Calculated properties

Crystal & Case & Method & Remark & Result \\
\hline
wurtzite Al0.75Sc0.25N with 8.33% Y on the cation sublattice & film orientation (0001), biaxial strain -2%, one Al32Sc12Y4N48 SQS, switching path: uniform, via layered hexagonal & HSE06 on r²SCAN+rVV10 geometries & not checked against measurements & energy barrier for polarization reversal 412.7 meV per formula unit \\
wurtzite ZnO with 8.33% Mg on the cation sublattice & fully relaxed, one Zn44Mg4O48 SQS, uniform switching through the layered hexagonal (P6_3/mmc) structure & r²SCAN+rVV10 & not checked against measurements & energy barrier for polarization reversal 92.0 meV per formula unit; ΔE between final and initial polarization states, E_final − E_initial, with dopants kept on their original sites 0.0 meV per formula unit \\